Calculated properties

crystal; case; theory; remark; thermochemical threshold at 0 K [eV]
electron-impact ion-pair formation from gas-phase HfCl(OH)2 yielding HfCl(OH)⁺ and OH⁻; -; r²SCAN-D4//ωB97X-D3(BJ); not checked against measurements; 10.97
gas-phase ion-pair formation e⁻ + Ru(allyl)Br(CO)2 → Ru(allyl)(CO)2⁺ + Br⁻ + e⁻; -; ωB97M-V//ωB97X-D3(BJ); not checked against measurements; 6.52
gas-phase dissociative electron attachment e⁻ + Cu(acac)(NH3) → Cu(acac)⁻ + NH3; acac: acetylacetonato; r²SCAN-D4//ωB97X-D3(BJ); not checked against measurements; 0.80
the gas-phase dissociative electron attachment e⁻ + In(SiH3)3 → In(SiH3)2⁻ + SiH3; -; ωB97M-V//ωB97X-D3(BJ); not checked against measurements; 0.65